Calculated properties

Within PBE, monoclinic Ge2 Pd2 Pt1 Ti1 (#10) (constrained to the ZrPtPd2Ge2 lattice) is found to have an electronic DOS in a window of about ±0.4 eV centered on the Fermi energy of 0.709 states/eV per atom. trigonal Mo1 Re1 S8 Sn2 (#156) was studied in rev-vdW-DF2, where its electronic DOS in a window of about ±0.4 eV centered on the Fermi energy equals 0.233 states/eV per atom. TaSiC2 (P3m1) (+1% biaxial strain in the (10-10) plane) was studied in RPBE, where its electronic DOS in a window of about ±0.4 eV centered on the Fermi energy equals 0.326 states/eV per atom. Within WC, orthorhombic Fe1 Pd2 Pt3 (#47) (constrained to the FePt3Ni2 lattice) (remark: doubtful: the average over energy may be far from the value at the Fermi level itself, and can even change the other way) is found to have an electronic DOS in a window of about ±0.4 eV centered on the Fermi energy of 1.085 states/eV per atom and a spin polarization around the Fermi energy of -8.78 %. orthorhombic TiNiSi (Pnma) (-1.5% biaxial strain in the (010) plane) was studied in LDA, where its electronic DOS in a window of about ±0.4 eV centered on the Fermi energy equals 0.547 states/eV per atom. Hf3O (P312) was studied in PBEsol, where its electronic DOS in a window of about ±0.4 eV centered on the Fermi energy equals 0.466 states/eV per atom. tetragonal Br10 K3 O1 Re2 (#139) was studied in LDA, where its electronic DOS in a window of about ±0.4 eV centered on the Fermi energy equals 0.454 states/eV per atom, its spin polarization around the Fermi energy equals -21.14 % and its maximum local spin moment equals 0.794 μB. Within PBE, W2Mo5N7 (P-6m2) (-2.25% biaxial strain in the (0001) plane) is found to have an electronic DOS in a window of about ±0.4 eV centered on the Fermi energy of 0.543 states/eV per atom, a strain energy per atom of 21.88 meV atom⁻¹ and a mean in-plane normal stress in the tension-positive convention of -15.60 GPa. hexagonal Al3 C6 Ti4 (#194) (constrained to the Zr4Al3C6 lattice) was studied in PBEsol, where its electronic DOS in a window of about ±0.4 eV centered on the Fermi energy equals 0.146 states/eV per atom. Within PBEsol, monoclinic Ge1 Ni4 Pt4 Si7 (#6) is found to have an electronic DOS in a window of about ±0.4 eV centered on the Fermi energy of 0.310 states/eV per atom. Ti2NbCo4Al5 (Pm) (-2.25% biaxial strain in the (100) plane, other dimensions held) was studied in r2SCAN, where its electronic DOS in a window of about ±0.4 eV centered on the Fermi energy equals 0.685 states/eV per atom. Within rSCAN, monoclinic Sb2 W1 (#12) is found to have an electronic DOS in a window of about ±0.4 eV centered on the Fermi energy of 0.415 states/eV per atom. Within LDA, tetragonal Hf1 O6 Ru1 Sr2 (#127) ((001) biaxial strain, ε = +1%) is found to have an electronic DOS in a window of about ±0.4 eV centered on the Fermi energy of 0.385 states/eV per atom, a strain energy per atom of 2.685 meV atom⁻¹ and a mean in-plane normal stress in the tension-positive convention of 3.655 GPa. HfMo5CN5 (P3m1) (-2.25% biaxial strain in the (0001) plane) was studied in PW91, where its electronic DOS in a window of about ±0.4 eV centered on the Fermi energy equals 0.402 states/eV per atom. trigonal Mo3 S6 Se2 Ta1 (#156) was studied in PBE+D3(BJ), where its electronic DOS in a window of about ±0.4 eV centered on the Fermi energy equals 0.180 states/eV per atom. tetragonal Mn1 Pt1 (#123) was studied in rSCAN, where its electronic DOS in a window of about ±0.4 eV centered on the Fermi energy equals 0.361 states/eV per atom and its maximum local spin moment equals 3.878 μB. In experiments on Mn1 Pt1 (P4/mmm), the ordered moment is 4.3 μB (for Mn, neutron diffraction).